First-principles data

With HSE06, we obtain for Ni substituting for Fe in Sc2Fe3Ir (R-3m) (1 in 12) (remark: doubtful: it includes the strain energy of another functional's geometry) a substitution energy of -0.32 eV. With WC, we obtain for S incorporated on the O sublattice (S_O) (site 1 of 3) in Ba₅Co₅O₁₄ (P3̄m1, no. 164) (1 in every 14 substituted) (remark: doubtful: it includes the strain energy of another functional's geometry) a substitution energy of 1.78 eV. Calculations on Rh incorporated on the Co sublattice (Rh_Co) in MnCoGe (P6₃/mmc, no. 194) (1 in every 12 substituted) with PBEsol yield a substitution energy of -0.11 eV. Calculations on S incorporated on the As sublattice (S_As) (site 3 of 3) in In₆AlPAs₆ (Imm2, no. 44) (1 in every 12 substituted) with r2SCAN yield a substitution energy of 0.12 eV. Calculations on Co incorporated on the Ni sublattice (Co_Ni) in Cr₂NiB₂ (Immm, no. 71) (1 in every 7 substituted) with MS-B86bl (remark: doubtful: it includes the strain energy of another functional's geometry) yield a substitution energy of 0.02 eV. Calculations on Ag incorporated on the Cu sublattice (Ag_Cu) in CaCu₂Si (P6₃/mmc, no. 194) (1 in every 16 substituted) with HSE06 yield a substitution energy of 0.50 eV. With r2SCAN, we obtain for Ti incorporated on the Sc sublattice (Ti_Sc) in ScNb₂Al (P4/mmm, no. 123) (1 in every 8 substituted) a substitution energy of -0.26 eV. With PBEsol, we obtain for Pt incorporated on the Pb sublattice (Pt_Pb) in α-PbO₂ (Pbcn, no. 60) (1 in every 8 substituted) a substitution energy of 1.00 eV. Calculations on Pb incorporated on the Al sublattice (Pb_Al) (site 1 of 3) in Ca₂MgAu₃Al₄ (C222, no. 21) (1 in every 12 substituted) with HSE06 yield a substitution energy of 1.13 eV. With PET-OMat-S (machine-learned potential), we obtain for Si incorporated on the Ge sublattice (Si_Ge) in ScAlGe (I4/mmm, no. 139) (1 in every 10 substituted) a substitution energy of 0.08 eV. Calculations on Sb substituting for Al in Mn2CoAl (F-43m) (1 in 8) with PBEsol (remark: doubtful) yield a substitution energy of 1.34 eV. Calculations on I substituting for Te in Na3TeF (Pm-3m) (1 in 8) with MS-PBEl (remark: doubtful: it includes the strain energy of another functional's geometry) yield a substitution energy of 1.59 eV.